Simulation summary

orthorhombic LaIrGe₂ [No. 63] by PET-OMat-S (machine-learned potential) → lowest zone-center optical phonon frequency (negative if imaginary) 38.52 cm^-1
W2VSe6 [C2/m] by PET-OMat-S (machine-learned potential) (remark: doubtful: it includes the strain energy of another functional's geometry) → ΔH_f -0.5 eV/atom